Calculated properties

| formula | system | theory | remark | minimum Cl–Ru bond distance to the substrate [Å] | longest Cl–Ru bond length to the surface [Å] | height above the topmost non-hydrogen atom of the adsorbate-free surface [Å] |
|---|---|---|---|---|---|---|
| adsorbate-free Ru (0001) facet | Cl atom (bonded to 3 Ru of the surface) of the adsorbed product of the step SiCl4 → SiCl3* + Cl*, at a coverage of 0.99/nm² | r2SCAN+rVV10 | the product may have lower forms | 2.46 | 2.49 | 1.9 |